Calculations on a TiLaAsO2(112) slab (Cmcm) (O-terminated, with La beneath) with r2SCAN meta-GGA yield a work function of 3.91 eV.
With r2SCAN with HSE06 band edges, we obtain for a Pb vacancy defect in PbCa2 (Pnma) (in the growth limit that most favours this defect) a formation energy with Fermi level in mid gap of 0.76 eV.
Calculations on K at the Ba position in BaZnCO3F2 (P6_3/m) with r2SCAN with HSE06 band edges (remark: further charges may be stable) yield a unpaired electrons (charge 0) of 1 and a unpaired electrons (charge -1) of 0.00.
With r2SCAN with HSE06 band edges, we obtain for an Al vacancy defect in Al2Ca3As4 (C2/c) (in the growth limit that most favours this defect) (remark: further charges may be stable) a formation energy with Fermi level in mid gap of 0.90 eV.
With r2SCAN with HSE06 band edges, we obtain for the S self-interstitial in sulvanite (VCu3S4) a zero phonon line (hole capture at charge -1) of 1.64 eV, a relaxation energy (hole capture at charge -1) of 0.11 eV, a mean phonon energy (hole capture at charge -1) of 38 meV, a lower bound on the Huang Rhys factor (hole capture at charge -1) of 2.8, a classical barrier to nonradiative capture (hole capture at charge -1) of 5.58 eV and an emission peak if radiative (hole capture at charge -1) of 1.53 eV.
With r2SCAN meta-GGA, we obtain for the (10-11) surface of Zr5AlSb3 (P63/mcm) (ending in Zr over Al) a work function of 3.74 eV.
Calculations on SnSrO3 (Imma) with r2SCAN with HSE06 band edges (remark: The perfect crystal gains by a distortion that a defect or a carrier set off in another calculation, so it is probably unstable at 0 K, and these numbers are for the undistorted form) yield a p type limit above valence band of 0.94 eV and a n type limit below conduction band of -0.92 eV.
Calculations on Si on In's site next to Si on In's site in zinc-blende InP (F-43m) with HSE06 hybrid DFT yield a net spin moment (charge +2) of 0 μB.
With HSE06 hybrid DFT, we obtain for Sb on Sn's site in Sr2SnS4 (Ama2) (remark: further charges may be stable) a transition level above valence band (+1/-1) of 2.27 eV and a transition level below conduction band (+1/-1) of 1.33 eV.
With r2SCAN meta-GGA, we obtain for a Ta2Sm2O7Cl2(010) slab (C2/m) (Ta2Sm2O7Cl2-terminated, with Ta2Sm2O7Cl2 beneath, from the bulk band edges) (remark: 4f levels left out) an ionization energy of 6.77 eV.
Calculations on a Fe interstitial in Si2CN4 (Aea2) with DD-RSH-CAM (remark: further charges may be stable) yield a zero phonon line (hole capture at charge +1) of 3.79 eV, a relaxation energy (hole capture at charge +1) of 2.38 eV, a mean phonon energy (hole capture at charge +1) of 92 meV, a lower bound on the Huang Rhys factor (hole capture at charge +1) of 26.0, a classical barrier to nonradiative capture (hole capture at charge +1) of 0.21 eV and an emission peak if radiative (hole capture at charge +1) of 1.41 eV.
Calculations on the Zr self-interstitial in reidite (ZrSiO4) with r2SCAN with HSE06 band edges (remark: further charges may be stable) yield a unpaired electrons (charge +4) of 0.00, a unpaired electrons (charge +2) of 0.00, a unpaired electrons (charge +1) of 1, a unpaired electrons (charge 0) of 0.00 and a unpaired electrons (charge -2) of 0.00.